Calculated properties

compound  symmetry  case  method  remark  binding energy of the lowest-energy configuration found (positive = attractive) [eV]
copper (Cu)  Fm-3m, cubic  Ta_Cu + N_i defect complex, 108 atoms in the defect-free supercell  RPBE on rescaled r²SCAN geometries  not checked against measurements  1.395